DFT results

compound & symmetry & system & functional & remark & result & experiment \\
\hline
Sc2GeSiO7 & Cm & - & LAK & doubtful: it includes the strain energy of another functional's geometry & E$_{form}$ -3.1 eV/atom & - \\
B1 cadmium monoxide & - & - & DFT-PBEsol & - & VRH Poisson's ratio 0.350; polycrystalline longitudinal sound velocity 5.051 km s⁻¹; transverse acoustic velocity v$_{T}$ in polycrystalline form 2.427 km s⁻¹; Debye temperature (elastic) 346.4 K & Debye temperature 255 K (NaCl structure, diffraction, divalent-ion scattering factors, X-ray Debye-Waller factors) \\
CaPd$_{2}$Ge$_{2}$ & I4/mmm & (1 0 0) face, film thickness 6.5 Å & DFT-PBE & - & electron work function 3.9 eV & - \\
FeCo$_{2}$Ni & R3m & - & DFT-PBEsol & - & net magnetic moment μ 1.6 μB/atom & - \\
Al$_{2}$Cu & P$\bar{3}$m1 & Co replacing Cu, 1 of 9 replaced & DFT-PBEsol & doubtful & near-Fermi-level density of states (DOS, window half-width ≈ 0.4 eV) 0.310 states/eV per atom & - \\
FeB-type titanium monoboride & - & (0 1 0) face, film thickness 4.6 Å & DFT-r2SCAN & doubtful: it includes the strain energy of another functional's geometry & E$_{surf}$ 3.3 J/m^2 & - \\
rock-salt MgS & Fm-3m & (001) surface, 12.9 Å film & DFT (LDA) & - & theoretical E$_{gap}$ 2.5 eV & - \\
3R-tantalum disulphide & R3m & two-dimensional (2D) nanosheet, 5L & PBE+D3(BJ) & - & near-Fermi-level density of states (DOS, window half-width ≈ 0.2 eV) 0.734 states/eV per atom & - \\
TiMoN$_{2}$ & P$\bar{6}$m2 & - & vdW-DF-cx & - & near-Fermi-level density of states (DOS, window half-width ≈ 0.4 eV) 0.326 states/eV per atom & - \\
PtPdGe$_{2}$ & Pmn2$_{1}$ & (1 0 0) face, film thickness 7.4 Å & DFT-PBE & - & near-Fermi-level density of states (DOS, window half-width ≈ 0.4 eV) 0.472 states/eV per atom & - \\
In2TeSe & C2/m & - & r2SCAN+D3(BJ) & - & electron effective mass 0.19 m₀ & - \\
rock-salt NaCl & Fm-3m & neutral Cu interstitial, 32-atom cell, Na-rich & MACE-MPA-0 (machine-learned potential) & - & E$_{f}$ 2.4 eV & - \\
ThAlPt$_{2}$ & Cmcm & - & DFT-PBEsol & - & E$_{form}$ -1.0 eV/atom & - \\
BiSb$_{3}$Te$_{4}$Se$_{2}$ & - & neutral Sb vacancy (next to 3 Se and 3 Te) in a sheet, simulation box of 20 atoms & DFT-PBE & doubtful & total spin magnetic moment of the cell 0.299 μ_B; maximum site-projected spin moment 0.024 μ_B & - \\
LiC$_{6}$ & P6/mmm & (10$\bar{1}$0) face, film thickness 11.2 Å & DFT-PBEsol & - & electron work function 5.6 eV & - \\
wurtzite SiGe & P6$_{3}$mc & (10$\bar{1}$0) face, hydrogen-terminated film, 13.6 Å thick & SCAN & doubtful: it includes the strain energy of another functional's geometry & E$_{surf}$ with the bulk solid and H$_{2}$ molecules as reference states 0.252 J/m^2 & - \\
titanium(IV) oxide & P3$_{2}$21 & - & DFT-PBEsol & - & theoretical density 2.244 g/cm³; ⟨d$_{NN}$⟩ 1.808 Å; length of lattice vector a 5.713 Å; cell length c 6.273 Å; average distance from Ti to its 4 nearest neighbors 1.808 Å & TiO2 (rutile, P42/mnm): density 4.1 g/cm³ (powder) \\
rock-salt RbF & Fm-3m & - & DFT-PBEsol & - & length of lattice vector a 5.610 Å; theoretical density 3.930 g/cm³; ⟨d$_{NN}$⟩ 2.805 Å; shortest interatomic distance 2.805 Å & a = 5.64 Å (298 K), density 3.8665 g/cm³ (NaCl structure) \\
MgZnSSe & P3m1 & (11-20) surface, 8.1 Å film & DFT (LDA) & - & ionization potential (IP) 6.2 eV & - \\
Ga$_{2}$Al$_{3}$As$_{5}$ & Imm2 & (1 0 0) face, film thickness 4.1 Å & DFT (LDA) & - & theoretical direct gap E$_{g}$,dir 1.770 eV & - \\
yttrium orthoscandate & P$\bar{1}$ & neutral Y vacancy, 30-atom simulation cell, with respect to the elemental phases & PET-OMat-S+D3(BJ) (machine-learned potential) & - & E$_{f}$ 12.2 eV & - \\
Ga$_{3}$AsSb$_{2}$ & P3m1 & (11$\bar{2}$0) face, film thickness 4.3 Å & revPBE & doubtful: it includes the strain energy of another functional's geometry & E$_{surf}$ 0.3 J/m^2 & - \\
In$_{2}$GaSb$_{3}$ & Imm2 & (1 0 0) face, film thickness 6.8 Å & PET-OMat-S (machine-learned potential) & - & E$_{surf}$ 0.4 J/m^2 & - \\
CaEu & P$\bar{6}$m2 & - & DFT-PBE & - & net magnetic moment μ 3.8 μB/atom & - \\
In$_{3}$Se$_{2}$S & Cm & two-dimensional (2D) nanosheet, number of layers: 1 & PBE+D3(BJ) & - & E$_{form}$ -0.5 eV/atom & - \\
Li$_{2}$TaNbO$_{6}$ & R3 & - & DFT-PBEsol & - & Debye temperature (elastic) 543.5 K & - \\
hexagonal WSi2 & P6222 & (0001) surface, 6.6 Å film & DFT (LDA) & - & theoretical E$_{gap}$ 0.0 eV & WSi2 (hexagonal, P6222): band gap 0.4 eV (film, from temperature dependence of resistivity, resistivity versus temperature) \\
HgZnO$_{2}$ & P3m1 & (11$\bar{2}$0) face, film thickness 6.8 Å & PBE0+D3(BJ) & - & theoretical direct gap E$_{g}$,dir 3.078 eV & - \\
Cd2NF & R-3m & (11-20) surface, 6.9 Å film & RPBE & doubtful & near-Fermi-level density of states (DOS, window half-width ≈ 0.2 eV) 0.184 states/eV per atom & - \\
MgTaNbO$_{6}$ & P$\bar{4}$2$_{1}$m & (1 0 0) face, film thickness 7.1 Å & DFT-r2SCAN & - & ionization potential (IP) 8.2 eV & - \\
BaSrF$_{4}$ & Pmn2$_{1}$ & (1 0 0) face, film thickness 8.0 Å & PET-MAD-S 1.6 (machine-learned potential) & - & E$_{surf}$ 0.6 J/m^2 & - \\
In2PSb & P3m1 & - & PET-MAD-S 1.6 (machine-learned potential) & - & V/N 30 Å^3/atom & - \\